Calculated properties

* second transition state in the aqueous cleavage of the B-O bond of B(OH)2-OSi(OH)3 (a cluster model of borosilicate glass) by HF, 2 further explicit waters, etchant at 1 mol/L, associative path; at this point: H transfer: B3LYP-D4/C-PCM B–O distance to the leaving group 1.559 angstrom, imaginary frequency (absolute value) 263 cm⁻¹
* second intermediate in the aqueous cleavage of the B-O bond of B(OH)F-OSi(OH)3 (a cluster model of borosilicate glass) by HF with H3PO4, 3 further explicit waters, etchant at 1 mol/L, its parts already together, associative path; at this point: adduct: B3LYP-D4/C-PCM B–O distance to the leaving group 1.413 angstrom
* gas-phase proton-transfer reaction B(CH₃)(OCH₃)₂ + CH₃OH → B(OCH₃)₃ + CH₄: ωB97X-D3(BJ) B-O distance (new bond, first product) 1.37 angstrom, Mayer bond order (MBO) of the newly formed B–O bond in the first product 1.31, Hirshfeld charge q(B) in the first product 0.30 e, length of the new hydrogen–carbon bond in the second reaction product 1.10 angstrom, Mayer bond order of the new H-C bond in the second product 1.00